hexagonal La2O3 in P-3m1, P at an interstitial site
functional: DD-RSH-CAM
remark: the guest may have taken a host atom's site; this charge state isn't settled
distance from the P atom to its nearest neighbour, La (charge -3): 2.74 Å